Computed values

Ge7Si3 (Cm), B substituting for Si (site 1 of 3), 1 in 9 by MACE-MPA-0 (machine-learned potential) -> ΔE_sub 1.12 eV
V2Si3C5 (P3m1), Ga substituting for Si (site 2 of 3), 1 in 12 by PET-OMat-S (machine-learned potential) -> ΔE_sub 1.52 eV
CaSnF6 (R-3), Sb substituting for Sn, 1 in 4 by rSCAN (remark: doubtful: it includes the strain energy of another functional's geometry) -> ΔE_sub 2.17 eV
TaVC2 (R-3m, no. 166), Mo dopant on a Ta site, 1 out of 7 by optB86b-vdW (remark: doubtful: it includes the strain energy of another functional's geometry) -> ΔE_sub 1.30 eV
MoSSe (P-6m2, no. 187), vanadium dopant on a Mo site (next to 6 S), 1 out of 8 by vdW-DF-cx (remark: doubtful: it includes the strain energy of another functional's geometry) -> ΔE_sub -0.09 eV
ordered Ge0.0625Si0.9375 (Cm, no. 8), In dopant on a Si site (site 3 of 15), 1 out of 45 by DFT-PBE (remark: doubtful: it includes the strain energy of another functional's geometry) -> ΔE_sub 0.91 eV
InAlO3 (P6_3/mmc, no. 194), Si dopant on an Al site, 1 out of 6 by SevenNet-l3i5+D3(BJ) (machine-learned potential) -> ΔE_sub 2.04 eV
Ta2CN (Pmma), O substituting for N, 1 in 8 by DFT-PBE (remark: doubtful: it includes the strain energy of another functional's geometry) -> ΔE_sub -1.16 eV
HfTaTe4 (P2/m, no. 10), Bi dopant on a Te site (next to 2 Hf and 1 Ta), 1 out of 16 by r²SCAN+rVV10 (remark: doubtful: it includes the strain energy of another functional's geometry) -> ΔE_sub 1.41 eV
NbWS2Se2 (P-6m2, no. 187), Sb dopant on a S site, 1 out of 8 by PET-MAD-S 1.6 (machine-learned potential) (remark: doubtful: it includes the strain energy of another functional's geometry) -> ΔE_sub 2.50 eV
WMoS3Te (P3m1), Se substituting for S (site 5 of 6), 1 in 18 by PBE+D3(BJ) -> ΔE_sub 0.40 eV
PtGe2 (Pnnm, no. 58), As dopant on a Ge site, 1 out of 16 by DFT-PBEsol -> ΔE_sub -0.08 eV
CSi5 (C2/m, no. 12), As dopant on a C site, 1 out of 6 by DFT (LDA) (remark: doubtful: it includes the strain energy of another functional's geometry) -> ΔE_sub -0.70 eV
YB6 (Pm-3m), Hf substituting for Y, 1 in 8 by MACE-MPA-0 (machine-learned potential) -> ΔE_sub 2.38 eV
Ag3In2Sn (P4/mmm, no. 123), Pb dopant on an In site, 1 out of 8 by PET-MAD-S 1.6 (machine-learned potential) -> ΔE_sub 0.37 eV
WTe2, I dopant on a Te site in a sheet, 1 out of 24 by DFT-PBE (remark: doubtful: it includes the strain energy of another functional's geometry) -> ΔE_sub 1.26 eV
ordered Ge1.5Si1.5N4 (C2, no. 5), In dopant on a Si site (site 2 of 2), 1 out of 6 by PET-OMat-S (machine-learned potential) -> ΔE_sub 3.77 eV
LuScSi2O7 (C2, no. 5), Cl dopant on an O site (site 3 of 4), 1 out of 21 by SevenNet-l3i5+D3(BJ) (machine-learned potential) -> ΔE_sub 4.12 eV
SnGe9Si2 (P3m1), Ga substituting for Sn, 1 in 4 by PET-OMat-S (machine-learned potential) -> ΔE_sub -0.33 eV
ordered PbS0.5Se0.5 (R-3m, no. 166), I dopant on a Se site, 1 out of 7 by SevenNet-0 (machine-learned potential) -> ΔE_sub -0.10 eV
TiGeSi (Fdd2, no. 43), Ga dopant on a Si site, 1 out of 12 by DFT-r2SCAN (remark: doubtful: it includes the strain energy of another functional's geometry) -> ΔE_sub 0.16 eV
ordered Sn0.25Ge0.75 (P-3m1, no. 164), In dopant on a Ge site (site 2 of 3), 1 out of 24 by MACE-MPA-0 (machine-learned potential) -> ΔE_sub 0.55 eV
Hf2ZrTiN4 (I4/mmm, no. 139), Se dopant on a N site (next to 2 Hf, 2 Ti and 2 Zr), 1 out of 16 by SevenNet-0 (machine-learned potential) -> ΔE_sub 4.00 eV
Ti4GeC3 (P-43m), As substituting for Ge, 1 in 4 by DFT-PBE -> ΔE_sub -1.80 eV